Simulation summary

Calculations on La3Y2Si2O12 in C2/m with optB88-vdW (remark: doubtful: it includes the strain energy of another functional's geometry) yield an energy of mixing from Y5Si2O12 and La5Si2O12 in the C2/m structure of 0.231 meV/atom.